Relaxed structures from a DFT study of atomic Al adsorbed on Al/Ir-terminated IrAl(110) precovered with 9.8 Al per nm²

They can include metastable forms and reference structures, such as a clean host or a free molecule. Learned potentials proposed many of the starting structures, and made any amorphous part.

A slab (Al43Ir32), relaxed in rev-vdW-DF2 with the first 32 atoms held:
75
Lattice="10.4141 0 0 -3.4714 9.8185 0 0 0 22.5" pbc="T T F"
Ir 0.868 1.227 6
Al 3.471 1.227 6
Ir 6.075 1.227 6
Al 8.678 1.227 6
Al 0 3.682 6
Ir 2.603 3.682 6
Al 5.207 3.682 6
Ir 7.81 3.682 6
Ir -0.868 6.136 6
Al 1.736 6.136 6
Ir 4.339 6.136 6
Al 6.943 6.136 6
Al -1.736 8.591 6
Ir 0.868 8.591 6
Al 3.471 8.591 6
Ir 6.075 8.591 6
Al 0 0 8.126
Ir 2.603 0 8.126
Al 5.207 0 8.126
Ir 7.81 0 8.126
Ir -0.868 2.455 8.126
Al 1.736 2.455 8.126
Ir 4.339 2.455 8.126
Al 6.943 2.455 8.126
Al -1.736 4.909 8.126
Ir 0.868 4.909 8.126
Al 3.471 4.909 8.126
Ir 6.075 4.909 8.126
Ir -2.603 7.364 8.126
Al 0 7.364 8.126
Ir 2.603 7.364 8.126
Al 5.207 7.364 8.126
Ir 0.867 1.227 10.25
Al 3.462 1.222 10.235
Ir 6.076 1.237 10.23
Ir 2.596 3.671 10.219
Al 1.726 6.128 10.247
Ir 4.346 6.141 10.226
Ir 0.863 8.588 10.218
Al 3.483 8.612 10.24
Al 8.685 1.236 10.28
Al 0.003 3.669 10.29
Al 5.212 3.692 10.255
Ir 7.816 3.693 10.258
Ir -0.878 6.14 10.266
Al 6.954 6.14 10.308
Al -1.733 8.568 10.289
Ir 6.087 8.586 10.256
Al 3.49 4.86 12.336
Ir 2.618 7.396 12.333
Al -3.422 9.793 12.334
Ir 7.792 0.025 12.429
Ir 4.3 2.433 12.366
Al 6.923 2.443 12.364
Al -1.638 4.882 12.402
Ir 6.025 4.907 12.445
Ir 0.947 4.959 12.393
Al 5.199 7.345 12.369
Ir -0.828 9.813 12.389
Al 1.753 9.783 12.364
Ir 9.522 2.416 12.46
Al 1.705 2.482 12.469
Al 0.009 7.366 12.457
Ir 7.804 7.297 12.579
Al 2.027 5.992 14.38
Al 3.811 1.046 14.497
Al 5.385 3.373 14.496
Al 3.623 8.322 14.484
Al 9.276 0.766 14.582
Al -1.764 9.245 14.623
Al 8.363 3.182 14.705
Al 7.459 5.62 14.655
Al 6.407 7.972 14.836
Al 6.598 1.022 14.917
Al 4.748 5.853 14.993

A slab (Al43Ir32), relaxed in rev-vdW-DF2 with the first 32 atoms held:
75
Lattice="10.4141 0 0 -3.4714 9.8185 0 0 0 22.5" pbc="T T F"
Ir 0.868 1.227 6
Al 3.471 1.227 6
Ir 6.075 1.227 6
Al 8.678 1.227 6
Al 0 3.682 6
Ir 2.603 3.682 6
Al 5.207 3.682 6
Ir 7.81 3.682 6
Ir -0.868 6.136 6
Al 1.736 6.136 6
Ir 4.339 6.136 6
Al 6.943 6.136 6
Al -1.736 8.591 6
Ir 0.868 8.591 6
Al 3.471 8.591 6
Ir 6.075 8.591 6
Al 0 0 8.126
Ir 2.603 0 8.126
Al 5.207 0 8.126
Ir 7.81 0 8.126
Ir -0.868 2.455 8.126
Al 1.736 2.455 8.126
Ir 4.339 2.455 8.126
Al 6.943 2.455 8.126
Al -1.736 4.909 8.126
Ir 0.868 4.909 8.126
Al 3.471 4.909 8.126
Ir 6.075 4.909 8.126
Ir -2.603 7.364 8.126
Al 0 7.364 8.126
Ir 2.603 7.364 8.126
Al 5.207 7.364 8.126
Ir 0.862 1.23 10.245
Al 3.452 1.217 10.248
Ir 6.081 1.237 10.211
Ir 2.588 3.681 10.219
Ir -0.876 6.132 10.243
Ir 4.332 6.144 10.229
Ir 0.857 8.585 10.225
Al 3.479 8.614 10.245
Ir 6.087 8.593 10.244
Al 8.692 1.237 10.279
Al 0.003 3.671 10.299
Al 5.204 3.701 10.252
Ir 7.812 3.691 10.259
Al 1.724 6.137 10.27
Al 6.941 6.129 10.293
Al -1.734 8.571 10.288
Al 5.225 0.036 12.342
Ir 4.278 2.487 12.32
Al 5.192 7.358 12.338
Ir 2.654 0.024 12.378
Ir 7.804 0.036 12.398
Al 6.908 2.456 12.353
Al -1.641 4.882 12.402
Al 3.443 4.912 12.392
Ir 0.929 4.979 12.393
Ir 2.586 7.458 12.358
Al -3.375 9.786 12.379
Ir 9.521 2.405 12.461
Al 1.686 2.487 12.49
Ir 5.99 4.915 12.461
Ir 7.77 7.284 12.456
Al -0.052 7.364 12.46
Al 3.669 1.174 14.409
Al 5.36 3.338 14.512
Al 1.912 6.048 14.475
Al 3.876 8.318 14.485
Al 9.258 0.73 14.623
Al 7.47 5.617 14.64
Al 8.386 3.179 14.677
Al 6.713 8.088 14.685
Al 6.589 0.966 14.774
Al 4.778 5.894 14.884
Al 1.253 8.598 14.922
